Simulation summary

Compound  Symmetry  Case  Functional  Remark  Result
BaMnP₂Rh  I4̄m2  Re_Mn center, 1 out of 5  hybrid DFT (HSE06)  -  substitution energy -1.78 eV
Al<sub>4</sub>Au<sub>3</sub>MgCa<sub>2</sub>  #21  Ga<sub>Al</sub> (site 1 of 3), 1 in 12  DFT (r2SCAN)  -  lattice constant a 6.068 Å; lattice constant b 6.072 Å; lattice constant c 11.15 Å; mean distance from the doped site to its 4 nearest neighbours 2.610 Å; change in volume per atom 0.010 %
cubic perovskite ZrBaO<sub>3</sub>  -  Hf<sub>Ba</sub>, 1 in 8  DFT (PBEsol)  doubtful: the moment doesn't fit the electron count, so bands are partly filled on this k-mesh  net spin moment of the cell 1.069 μB; largest spin moment on one atom 0.250 μB
In<sub>4</sub>PtIrSc<sub>2</sub>  #38  neutral V<sub>Sc</sub> (next to 2 Pt), 24-atom cell  DFT (r2SCAN)  -  density of states within about 0.4 eV of the Fermi level 0.455 states/eV per atom
Cs2AgCoCl6  P-3m1  -  DFT (PBEsol)  -  hole mass (harmonic mean over directions) 3.335 m_e
Rb<sub>2</sub>Cs<sub>3</sub>I<sub>5</sub>  #12  -  HISS  -  computed smallest direct gap 5.193 eV; hole mass (harmonic mean over directions) 1.317 m_e
Zr3IrGa5  P31m  neutral Ir-on-Zr antisite, 27-atom cell  optPBE-vdW  -  density of states within about 0.4 eV of the Fermi level 0.452 states/eV per atom
AgNO3  R-3c  Hg substituting for Ag, 1 in 6  MACE-MPA-0+D3(BJ) (machine-learned potential)  -  substitution energy 0.39 eV
IrRe<sub>3</sub>Ta<sub>4</sub>  #47  -  DFT (LDA)  -  formation energy -0.37 eV per atom
Zn<sub>2</sub>SSe  #8  neutral V<sub>Se</sub> (site 1 of 3), 36-atom cell  hybrid DFT (HSE06)  -  computed widest gap near the Fermi level 2.197 eV; computed gap between filled and empty levels 2.197 eV
In<sub>3</sub>NAsSb(0 1 0) slab  #8  4.1 Å film  DFT (PBEsol)  -  ionization energy 5.15 eV
Ir<sub>5</sub>TiSc<sub>4</sub>(1 1 0) slab  #123  8.7 Å film  HSEsol  doubtful: it includes the strain energy of another functional's geometry  surface energy 2.35 J/m²
double perovskite WNiCa<sub>2</sub>O<sub>6</sub>(0 1 0) slab  -  8.3 Å film  vdW-DF-cx  -  magnetic moment 0.20 μB per atom
ZnRhY(10-10) slab  #189  18.3 Å film  MS-PBEl  -  density of states within about 0.2 eV of the Fermi level 0.476 states/eV per atom
Cd<sub>4</sub>STe<sub>3</sub>  #31  -  rSCAN  doubtful: it includes the strain energy of another functional's geometry  formation energy -0.60 eV per atom
ZnGeN2  I-42d  (110) surface, 4.8 Å film  hybrid DFT (HSE06)  -  mean distance to the nearest neighbour 1.820 Å; distance between the film's outermost nuclei 3.601 Å; shortest distance between two atoms 1.735 Å
WIrO6  Fm-3m  Mo substituting for W, 1 in 4  DFT (PBEsol)  doubtful: the cells may be in different spin or electronic states, so their differences needn't come from the stated change  density of states within about 0.4 eV of the Fermi level 0.466 states/eV per atom
FeAl2  Fd-3m  -  LAK  -  density of states within about 0.4 eV of the Fermi level 0.580 states/eV per atom
AlGa<sub>2</sub>In<sub>2</sub>As<sub>5</sub>(1 0 0) slab  #119  4.1 Å film  DFT (LDA)  -  electron affinity 3.91 eV
La<sub>2</sub>Mg<sub>6</sub>Ge<sub>3</sub>  #189  -  TM  -  computed band gap 0.00 eV
PdIr<sub>4</sub>Nb<sub>5</sub>(1 0 1) slab  #123  8.4 Å film  DFT (PBEsol)  -  surface energy 2.93 J/m²
Sn<sub>4</sub>Zn<sub>3</sub>CaSr<sub>2</sub>  #115  -  hybrid DFT (HSE06)  -  density of states within about 0.4 eV of the Fermi level 0.200 states/eV per atom
Zn<sub>2</sub>AgSc<sub>4</sub>Mg(11-20) slab  #166  9.6 Å film  DFT (PBEsol)  -  density of states within about 0.2 eV of the Fermi level 1.118 states/eV per atom
Bi<sub>3</sub>Ca<sub>3</sub>As<sub>2</sub>PSe<sub>3</sub>  #8  -  hybrid DFT (HSE06)  -  bulk modulus 54 GPa
Zn<sub>2</sub>GeTe<sub>4</sub>  #121  -  PET-OMAD-S (machine-learned potential)  without LO-TO splitting  highest zone-center phonon 219 cm⁻¹
Sc2SbSe  Pnma  Mo substituting for Sb, 1 in 8  PET-OMAD-S (machine-learned potential)  -  substitution energy 4.52 eV
NH<sub>4</sub>At(1 1 0) slab  #215  15.4 Å film  hybrid DFT (HSE06)  -  surface energy 0.12 J/m²
Bi<sub>2</sub>Ba<sub>5</sub>O<sub>2</sub>  #12  -  MACE-MPA-0+D3(BJ) (machine-learned potential)  -  formation energy -1.68 eV per atom
Y7Au2Te2  Imm2  Ag substituting for Au, 1 in 6  BLYP  -  density of states within about 0.4 eV of the Fermi level 1.010 states/eV per atom
LiCrSe2  R-3m  (11-20) surface, 14.6 Å film  HISS  -  ionization energy 5.69 eV
Nb<sub>2</sub>Ge  #140  -  r²SCAN+SOC  -  density of states within about 0.4 eV of the Fermi level 0.666 states/eV per atom
Fe<sub>2</sub>Se<sub>2</sub>S  #5  -  DFT (PBEsol)  -  density of states within about 0.4 eV of the Fermi level 0.817 states/eV per atom; energy of mixing from Fe2Se3 and Fe2S3 in the R-3c structure 14.13 meV/atom